Computed values

Within r²SCAN+rVV10, the ligand transfer O* + SOF2 → O-SOF* + F*, which hands F to a top Zn atom (originally bonded to 3 O) on bare (10-10) surface of wurtzite ZnO (surface area of 1.34 nm² per cell) is found to have a F-Zn separation at the saddle point (bond formed in the reaction) of 2.04 angstrom, a S-O separation at the saddle point (bond formed in the reaction) of 1.86 angstrom, a S-F separation at the saddle point (bond broken in the reaction) of 1.91 angstrom and an ω_imag at the TS, lower bound on its absolute value of 120 cm-1.